Simulation summary

crystal	system	method	remark	lower bound on the magnitude of the TS imaginary frequency [cm^-1]
F-terminated Ge(110) (one F per surface Ge atom)	etch step (*Ge)(*GeF)GeF2 + HF(g) → (*Ge)GeF3 + *GeHF (HF breaking the Ge-Ge chain bond; once the site has reacted with 1 F2), 1.36 nm² supercell	r²SCAN+rVV10	so low a frequency is only rough	119